Calculated properties

rev-vdW-DF2 predicts that the band of the umbrella of CH3 bonded to Hf (one mode per cell) at the reacting site after the step O-H* + Hf(MeCp)2Me(OMe) → O-Hf(MeCp)2Me* + MeOH on α-cristobalite SiO2(101) with 4.9 single silanols per nm² (1.6 nm² cell) (remark: not checked against measurements; the product may have lower forms) has an IR intensity per cell with the field normal to the surface of 0.0 km/mol.
rev-vdW-DF2 gives the band of the Si-N stretch of NH2 bonded to Hf and Si (4 modes per cell) at the reacting site before the step N-H* + N-HfCl3* → (N)2HfCl2* + HCl (earlier: HfCl4 binds at N-H and loses Cl as HCl) on β-Si3N4(0001) with surface densities of 6.0 nm⁻² for NH2 and 6.0 nm⁻² for NH (1.5 nm² cell) (remark: not checked against measurements) an IR intensity per cell with the field normal to the surface of 160 km/mol.
GGA-PBEsol gives the band of the Ga-O stretch of OH bonded to Ga (one mode per cell) at the reacting site after the step O-H* + Si(OEt)4 → O-Si(OEt)3* + EtOH on a-InGaZnO4 terminated by OH at an areal density of 6.9 nm⁻² (1.2 nm² cell) (remark: not checked against measurements; one small patch, and a learned potential made the glass; the product may have lower forms; rough, from few k-points) an I_IR per cell (in-plane, x + y) of 77 km/mol.
rev-vdW-DF2 predicts that the band of the bend of SiH bonded to three Si (2 modes per cell) at the reacting site after the step Cl* + H* → HCl(g) (at two top atoms that face each other across a trough (Ge-Cl and Ge-H)) on otherwise H-terminated Si(110) (1.3 nm² cell) (remark: not checked against measurements; the product may have lower forms) has an IR intensity per cell with the field normal to the surface of 1.0 km/mol.